Task: estimate the r²SCAN on r²SCAN+rVV10 geometries result for a surface Mo atom (bonded to H, O and 10 Mo; 1.1 Å below the adsorbate-free surface's top heavy atom) beside reacted acetylacetone (enol) (split into C5H7O2 (on Mo) and H (on Mo)) on half-monolayer (2×1) phase of O in triply coordinated sites on Mo(110) (surface coverage 0.89 nm⁻²) (remark: other products may be lower).
Answer: Bader atomic charge q(Mo) in the electronic ground state 0.52 e and q_Bader(Mo) with the core hole (hole charge included) 0.07 e